We ran PBEsol on the (112̄0) face of WP (space group P6̄m2) (6.4 Å thick) and found that its electronic DOS in a window of about ±0.2 eV centered on the Fermi energy is 0.595 states/eV per atom.

We ran PBEsol on a (001) film of Pt2GeSi (about 7 Å thick (on the ordered crystal's own axes), with Sn for the outermost Ge) and found that its electronic DOS in a window of about ±0.2 eV centered on the Fermi energy is 0.361 states/eV per atom.

When the (110) face of CsCl-type TiRu (6.5 Å thick) is calculated with vdW-DF-cx, the electronic DOS in a window of about ±0.2 eV centered on the Fermi energy is 0.764 states/eV per atom.

When a (001) film of PdAu2 (about 12 Å thick, with Ag for the outermost Au) is calculated with PBE, the electronic DOS in a window of about ±0.2 eV centered on the Fermi energy is 0.405 states/eV per atom.

When the (100) face of HfNb₂C₃ (space group C2/m) (9.6 Å thick) is calculated with PBE (remark: doubtful), the electronic DOS in a window of about ±0.2 eV centered on the Fermi energy is 0.414 states/eV per atom.

We ran PBEsol on the (110) face of L10 CuNi (15.7 Å thick) (remark: doubtful) and found that its electronic DOS in a window of about ±0.2 eV centered on the Fermi energy is 1.281 states/eV per atom.

We ran PBE on the (101) face of ScV₄N₅ (space group P4/mmm) (5.6 Å thick) (remark: doubtful: the cells may differ in a second way, such as a distortion that only some of them made, so their differences needn't come from the stated change) and found that its electronic DOS in a window of about ±0.2 eV centered on the Fermi energy is 0.708 states/eV per atom.

When the (010) face of TiTaAl₄ (space group Amm2) (7.8 Å thick) is calculated with revPBE, the electronic DOS in a window of about ±0.2 eV centered on the Fermi energy is 0.503 states/eV per atom.

We ran PBE on the (11-20) surface of PdNi (space group R-3m) (5.4 Å film) and found that its electronic DOS in a window of about ±0.2 eV centered on the Fermi energy is 1.807 states/eV per atom, its near-EF spin polarization is -85.31 % and its maximum spin magnetic moment on a single atom is 0.983 μB.

When the (001) face of TaNb₂C₃ (space group Immm) (19.0 Å thick) is calculated with PBE, the electronic DOS in a window of about ±0.2 eV centered on the Fermi energy is 0.420 states/eV per atom.

When the (001) face of MoSi (space group P2₁3) (9.8 Å thick) is calculated with PBE, the electronic DOS in a window of about ±0.2 eV centered on the Fermi energy is 0.723 states/eV per atom.

We ran PW91 on the (001) face of fcc Pd (13.6 Å thick) and found that its electronic DOS in a window of about ±0.2 eV centered on the Fermi energy is 2.131 states/eV per atom.